Calculated properties

Calculations on the aqueous cleavage of the In-O bond of In(OH)F(H2O)-OIn(OH)2(H2O) (a cluster model of In2O3) by H3PO4 (3 further explicit waters, etchant at 1 mol/L, an alternative to the lowest path found, a path on which the metal first binds the new group) with r2SCAN-D4/SMD//B3LYP-D4 (remark: this method missed its lab check; the metal has fewer neighbors than in many solids, so may react far more easily than its film; the metal may hold too few waters; ωB97M-V's barriers on metals are below measured ones; forms with a further bridge, which can be much lower, were left out) yield a Gibbs free energy barrier at 25 °C (largest rise from the reactants or any preceding minimum) of 55.2 kJ/mol.